First-principles data

formula	symmetry	system	functional	theoretical VBM–CBM gap [eV]	expt.
SrCaHg2Sn2	P3m1	-	HSE12s	0.00	-
Bi₂GeO₅	Cmc2₁	(100) in-plane biaxial strain of -0.75%	LDA	2.34	Bi2GeO5 (orthorhombic, Cmc21): optical gap 3.35 eV (powder, nanostructure, from absorption edge near 370 nm, nanosheet microflowers, UV-vis diffuse reflectance)
AlNi₂Cu₃	P6/mmm	-	HSE06	0.00	-
CsAcSeTe	R3m	uniaxial [0001] strain of -1.6%	DSH	3.38	-